Calculated properties

Compound & System & Functional & Remark & Result \\
\hline
Y at the coincidence interface of Cu(111) with bcc Ta(110) & one solute atom per 0.78 nm², matched at 14:10 surface cells, rotated by 10.2°, Ta strained by 3.1% and -2.7% & r2SCAN & not checked against measurements; an idealized interface, with no sites tried inside the Ta; the conductor would break within itself first & free-surface segregation energy from a substitutional site in bulk Cu (negative if bound) (solute on the Ta fracture surface) -1.24 eV \\
gallium at the coincidence-lattice interface of copper (111) with the titanium-terminated (111) face of TiN & one solute atom per 0.66 nm², matched at 4:3 surface cells, rotated by 30°, TiN strained by -2.4% and -2.4% & r2SCAN & not checked against measurements; an idealized interface, with no sites tried inside the TiN; the conductor would break within itself first & free-surface segregation energy from a substitutional site in bulk Cu (negative if bound) (solute on the TiN fracture surface) -0.03 eV \\
Mg at the Cu(111)/Ta-terminated rock-salt TaN(111) coincidence interface & one solute atom per 0.72 nm², matched at 13:9 surface cells, rotated by 13.9°, TaN strained by -2.3% and -2.3% & r2SCAN & not checked against measurements; an idealized interface, with no sites tried inside the TaN; the partner has distorted; the conductor would break within itself first & free-surface segregation energy from a substitutional site in bulk Cu (negative if bound) (solute on the Cu fracture surface) -0.60 eV \\
F at the Σ27 (115)[1-10] symmetric tilt grain boundary in fcc Cu & one solute atom per 1.00 nm² & r2SCAN & not checked against measurements & free-surface segregation energy from a substitutional site in bulk Cu (negative if bound) (solute at its most stable site on either fracture surface) -2.83 eV \\